{"formula": "InGaZnO4 in the amorphous phase", "case": "In atom (bonded to 5 O; 3.84 Å from the defect) at an O vacancy holding one H (charge -1; as H on metal; the missing O was bonded to 1 In, 2 Ga and 1 Zn; nearest metals Zn at 1.8 Å, Ga at 2.2 Å, Ga at 2.4 Å, In at 2.5 Å and Ga at 2.9 Å)", "xc": "LAK on r2SCAN geometries", "remark": "such values missed their lab check, which had only other elements; a learned potential made the glass; it may ionize in a larger cell; metals trap two of the electrons, and in HSE06 such forms are almost never as stable as charge +1; includes a lasting rearrangement of the glass", "quadrupole coupling C_Q of ¹¹⁵In [MHz]": 257}